{"formula": "KAgBr2", "sg": "P-3m1", "case": "(10-10) surface, 7.3 Å film", "xc": "PW91", "E_vac − E_VBM [eV]": 5.52}
{"formula": "SnSSe", "sg": "P3m1", "case": "two-dimensional (2D) nanosheet, 1-layer slab", "xc": "r²SCAN+D3(BJ)", "remark": "doubtful", "E_vac − E_VBM [eV]": 6.31}
{"formula": "BiSbSe3", "sg": "R3m", "case": "two-dimensional (2D) nanosheet, layer count 2", "xc": "r2SCAN", "remark": "doubtful", "E_vac − E_VBM [eV]": 5.44}
{"formula": "Cs2PdI6", "sg": "I4/mmm", "case": "(100) face, 8.9 Å thin film", "xc": "PBEsol", "E_vac − E_VBM [eV]": 5.77}
{"formula": "TiSn3S7Se", "case": "neutral Sn vacancy (next to 5 S and 1 Se) in a sheet, 36-atom cell", "xc": "r2SCAN", "remark": "doubtful", "E_vac − E_VBM [eV]": 6.08}
{"formula": "cubic cadmium(II) fluoride", "case": "(111) face, 15.6 Å thin film", "xc": "revTPSS", "E_vac − E_VBM [eV]": 8.19, "observed": "CdF2 (Fm-3m): ionisation energy = 11.7 eV (photoemission threshold, UPS)"}
{"formula": "PbSnSeTe", "sg": "R3m", "case": "(11-20) face, 8.8 Å thin film", "xc": "PBE", "E_vac − E_VBM [eV]": 4.56}
{"formula": "WSeTe", "sg": "Pm", "case": "two-dimensional (2D) nanosheet, 1-layer slab", "xc": "HSE06@PBE", "E_vac − E_VBM [eV]": 4.96}
{"formula": "SnPt2S2Se4", "sg": "C2", "case": "two-dimensional (2D) nanosheet, layer count 2", "xc": "PBEsol", "E_vac − E_VBM [eV]": 5.78}
{"formula": "GeSiO4", "sg": "Cmmm", "case": "(010) surface, 6.1 Å film", "xc": "PBEsol", "E_vac − E_VBM [eV]": 7.98}
{"formula": "rock-salt SrO", "sg": "Fm-3m", "case": "(001) surface, 15.6 Å film", "xc": "PBEsol", "E_vac − E_VBM [eV]": 3.67}
{"formula": "rubidium monoxide", "sg": "R-3m", "case": "(10-11) face, 14.6 Å thin film", "xc": "HSE06@PBE", "remark": "doubtful: the step to a band edge, which was taken from another method's bands, may not hold here", "E_vac − E_VBM [eV]": 2.91}
{"formula": "GeHfO4", "sg": "P63mc", "case": "(10-10) face, 5.2 Å thin film", "xc": "PBE", "E_vac − E_VBM [eV]": 5.69}
{"formula": "boron phosphide", "sg": "R-3m", "case": "(11-20) face, 8.1 Å thin film", "xc": "r²SCAN+D3(BJ)-ATM", "E_vac − E_VBM [eV]": 5.54}
{"formula": "rutile germania", "case": "(110) face, 9.4 Å thin film", "xc": "revPBE+D3(BJ)", "E_vac − E_VBM [eV]": 7.49}
{"formula": "SnPS3", "sg": "R-3", "case": "two-dimensional (2D) nanosheet, 1-layer slab", "xc": "PBE0@PBE", "E_vac − E_VBM [eV]": 6.49}